Calculated properties

With DFT (PBEsol), we obtain for WMoC (P3̄m1) a theoretical band gap of 0.00 eV.

Calculations on ordered PbSe₀.₅S₀.₂₅Te₀.₂₅ (Cm) with DFT (r2SCAN) yield a theoretical band gap of 0.80 eV.

With HSE06+D3(BJ), we obtain for CoAsO₄ (C2/m) (-1.2% biaxial strain in the (100) plane) a theoretical band gap of 4.40 eV.

Calculations on PtCuAl (Ama2) with LDA (VWN) yield a theoretical band gap of 0.00 eV.

With HSE06+D3(BJ), we obtain for Zr₂PtS₃Se₃ (P3m1) a theoretical band gap of 0.46 eV.

With hybrid DFT (HSE06), we obtain for MgAg₂GeSSe₃ (Cm) a theoretical band gap of 1.32 eV.

Calculations on PbB2Se4 (I422) with CAM-B3LYP yield a theoretical band gap of 5.04 eV.

With DFT (PBEsol), we obtain for cubic perovskite CsYbCl₃ (+1.6% uniaxial strain along [110]) (remark: doubtful; 4f levels left out) a theoretical band gap of 5.37 eV.